Ca$_{4}$ZrN$_{4}$ in P$\bar{1}$, #2
functional: Meep, on r²SCAN with the gap of HSE06
efficiency η of a metalens zone (λ = 365 nm): 24.5 %

Sr$_{2}$Hf$_{3}$O$_{8}$ in C2/m, #12
functional: Meep, on r²SCAN with the gap of HSE06
efficiency η of a metalens zone (λ = 365 nm): 57 %

ZnAlSbTe in R3m, gap: HSE06, wavelength: 365, pitch: 164, height: 292
functional: an index that was given by hand
remark: with an index that was given by hand
efficiency η of a metalens zone (λ = 365 nm): 16.9 %
film RI at 365 nm: 4.16
imaginary refractive index k of the film at 365 nm: 0.41

Ga2SiSe in I-42d
functional: Meep, on r²SCAN with the gap of HSE06
efficiency η of a metalens zone (λ = 365 nm): 11.2 %

RbPbAsO$_{4}$ in P2$_{1}$/m, #11
functional: Meep, on r²SCAN+rVV10 with the gap of HSE06
efficiency η of a metalens zone (λ = 365 nm): 54.1 %

CaMg2N2 in P-3m1, gap: HSE06, wavelength: 365, pitch: 164, height: 292
functional: an index that was given by hand
remark: with an index that was given by hand
efficiency η of a metalens zone (λ = 365 nm): 53.7 %
film RI at 365 nm: 2.55
imaginary refractive index k of the film at 365 nm: 0.10

LaB3O6 in C2/c, gap: own, wavelength: 365, pitch: 164, height: 292
functional: Meep, on r²SCAN
efficiency η of a metalens zone (λ = 365 nm): 39.7 %

boron nitride (BN) in P6$_{3}$/mmc, #194
functional: Meep, on r²SCAN+rVV10 with the gap of HSE06
efficiency η of a metalens zone (λ = 365 nm): 49.9 %

GaAlN$_{2}$ in P3m1, #156
functional: Meep, on r²SCAN with the gap of HSE06
efficiency η of a metalens zone (λ = 365 nm): 72.7 %

C3S (Ca$_{3}$SiO$_{5}$) in P6$_{3}$mc, #186
functional: Meep, on r²SCAN with the gap of HSE06
efficiency η of a metalens zone (λ = 365 nm): 32.8 %

LiTl$_{3}$Mo$_{2}$O$_{8}$ in P6$_{3}$mc, #186
functional: Meep, on r²SCAN with the gap of HSE06
efficiency η of a metalens zone (λ = 365 nm): 76 %

La$_{3}$SiN$_{4}$F in Pnma, #62, gap: HSE06, wavelength: 365, pitch: 164, height: 292
functional: an index that was given by hand
remark: with an index that was given by hand
efficiency η of a metalens zone (λ = 365 nm): 80 %
film RI at 365 nm: 2.45
imaginary refractive index k of the film at 365 nm: 0.01

Tl$_{2}$SnO$_{3}$ in Pnma, #62
functional: Meep, on r²SCAN with the gap of HSE06
efficiency η of a metalens zone (λ = 365 nm): 42.1 %

double perovskite Ba$_{2}$ScSbO$_{6}$
functional: Meep, on r²SCAN with the gap of HSE06
efficiency η of a metalens zone (λ = 365 nm): 57.6 %

MgAl2GeN4 in I-42m
functional: Meep, on r²SCAN with the gap of HSE06
efficiency η of a metalens zone (λ = 365 nm): 69.2 %

G-lanthanum pyrosilicate
functional: Meep, on r²SCAN with the gap of HSE06
efficiency η of a metalens zone (λ = 365 nm): 34.9 %